With LDA, we obtain for MoNiSi₂ (space group P4/nmm, no. 129) a formation enthalpy of -0.57 eV atom⁻¹.
Calculations on Zn3SiAl (space group P63mc) with r2SCAN yield a formation enthalpy of 0.19 eV atom⁻¹.
With r2SCAN, we obtain for La₂Ni (space group I4/mcm, no. 140) a formation enthalpy of -0.13 eV atom⁻¹.
Calculations on Rb₂HfClBr₅ (space group I4mm, no. 107) with PET-OMAD-S (machine-learned potential) yield a formation enthalpy of -1.81 eV atom⁻¹.